First-principles data

rigid-ion Morse (force field) run on SiGeO4 in P21, 4 + 4 superlattice finished: cell volume per atom = 17.7 Å^3/atom
HSEsol run on GaInCdZnAg2 in Pm, 2 + 2 superlattice (remark: doubtful: the cells may differ in a second way, such as a distortion that only some of them made, so their differences needn't come from the stated change) finished: cell volume per atom = 18.3 Å^3/atom
LDA run on Ba2MgCu3P4 in P-4m2 (remark: doubtful: it includes the strain energy of another functional's geometry) finished: enthalpy of formation = -0.67 eV per atom
TPSS run on PbAt2, free-standing 2D crystal, two layers, parallel, At over Pb finished: conduction band minimum below the vacuum level = 3.82 eV
r2SCAN run on Pt2Mo-type VNi2 in Immm finished: θD from elastic constants = 501.8 K
MS1 run on PNBr2 in Cmc21 (remark: doubtful: it includes the strain energy of another functional's geometry) finished: enthalpy of formation = -0.42 eV per atom
PET-OMAD-S (machine-learned potential) run on ZnPd2Ag2Sr2Ge3 in P-4m2, 1 + 1 superlattice finished: cell volume per atom = 20.0 Å^3/atom
HSE06 run on SnS2 in I-42d finished: electron effective mass m* = 0.40 m0
PBEsol run on TaLaO4 in P2/c finished: enthalpy of formation = -3.34 eV per atom
r2SCAN run on SbP5 in Cm finished: electronic DOS in a window of about ±0.4 eV centered on the Fermi energy = 0.137 states/eV per atom
PBEsol run on PbPtPdYb in P4/mmm, 3 + 3 superlattice (remark: 4f levels left out) finished: calculated band-gap energy = 0.00 eV
PET-OMat-S (machine-learned potential) run on Ag2YbLiSbP in P3m1, 1 + 1 superlattice finished: cell volume per atom = 19.6 Å^3/atom
HSE06 run on NiCoPtIr3 in Pm, 1 + 1 superlattice (remark: doubtful: the cells may be in different spin or electronic states, so their differences needn't come from the stated change) finished: degree of spin polarisation around EF = 1.43 %, maximum spin magnetic moment on a single atom = 2.396 μB
GW (G0W0 from HSE06) run on LaYAl2O6 in P4/mmm, 1 + 1 superlattice finished: median optical excitation energy = 11.23 eV
r2SCAN run on Ga2PtNiZr8 in P422 finished: electronic DOS in a window of about ±0.4 eV centered on the Fermi energy = 1.137 states/eV per atom
r2SCAN run on CuIrAl4 in P4/mmm, 1 + 1 superlattice finished: cell volume per atom = 16.3 Å^3/atom